Compound; System; Functional; Remark; Result
Pt(CH3)2(CO)2(ads) → Pt(CH3)2(CO)(ads) + CO(ads) on Pt(111); -; optB88-vdW//rev-vdW-DF2; this method puts whole depositions too far uphill; reaction energy at infinite separation of the adsorbed species -0.23 eV
silicon (100)-(2×1) with a single chlorine on each dimer atom; etch step (*Si)2(*SiCl)SiCl + F(g) → (*Si)2SiClF + *SiCl• (F• breaking the Si-Si dimer bond), cell area 1.18 nm²; HSE06-D3(BJ)//r2SCAN+rVV10 with a CCSD(T) cluster correction; not checked against measurements; ΔE from the separated reactants to the product -3.61 eV
the reaction Mo(CH2CHCH2)Cp(CO)2* + H* → MoCp(CO)2* + CH3CHCH2* on Mo(111); -; rev-vdW-DF2; this method puts whole depositions too far uphill; reaction energy at infinite separation of the adsorbed species -0.34 eV
hydroxylated hexagonal La2O3(0001) surface with 10.0 OH/nm²; reaction OH* + H2S → SH* + H2O (surface group's replacement), surface supercell of 1.20 nm²; rev-vdW-DF2//r2SCAN+rVV10; "not checked against measurements; the product isn't quite the equation's"; "ΔE_rxn from the separated reactants to the separated products -0.23 eV; energy of reaction from isolated reactants to adsorbed products, before any product desorbs -0.59 eV; E_des of the gaseous product 0.36 eV"
the reaction AlH(CH3)2* → Al(CH3)2* + H* on Al/Rh-terminated RhAl(110) precovered with 5.9 Cl per nm²; 1.01 nm² cell; optB88-vdW//rev-vdW-DF2; "this method puts whole depositions too far uphill; a bond is so stretched that an adsorbate may be little more than its pieces; the layer rearranges into a higher form than its reference, and a lower one may exist; it may split as it lands"; reaction energy at infinite separation of the adsorbed species -0.09 eV
Ir(100) surface reaction (MeCp)* + O* → cyclo[C(CH2)CHCHCHCH]* + OH*; -; r2SCAN+rVV10//rev-vdW-DF2; not checked against measurements; reaction energy at infinite separation of the adsorbed species -0.59 eV
CH3C(CH)CH2* → CH3C(CH)CH* + H* step on the (101) face of Al/Cu-terminated θ-CuAl2; -; rev-vdW-DF2; "not checked against measurements; the surface itself rearranges"; reaction energy at infinite separation of the adsorbed species 0.31 eV
InN (10-10) surface, otherwise clean; "reaction CH3* + H* → CH2* + H2(g) (elimination from an adsorbed fragment; the group's H leaves with the other site's H, and its C atom bonds to that site) at two bonded surface atoms (In-CH3 and N-H), surface supercell of 1.61 nm²"; HSE06-D3(BJ)//r2SCAN+rVV10; "not checked against measurements; other bonds change too"; "reaction energy to the separated products 2.37 eV; pre-desorption reaction energy (to adsorbed products) 2.26 eV; E_des of the gaseous product 0.11 eV"